Compound  Symmetry  Case  Method  Average volume per atom [Å³ per atom]
Y2Co3Ge  R-3m  -  HSE  15.4
ordered BeS0.5Se0.5  I-42d, tetragonal  at 12 GPa  GGA-PBEsol  13.9
V6AgNi  Pm-3  -  HSE  13.2
tantalum titanium germanide (Ta2Ti3Ge)  R-3m, rhombohedral  -  HSE  16.8